Compound; Case; Theory; Remark; (+4/0) charge transition level above the VBM of amorphous InGaZnO4 [eV]
N on the O site near the a-SiO2/a-InGaZnO4 heterointerface (interface model 2); 1.5 Å from interface 1 on the amorphous InGaZnO4 side; HISS; "one site in one model; the defect moves or rebonds away from this site; an unsure charge correction; the same calculation in HSE06 missed its lab check"; 2.40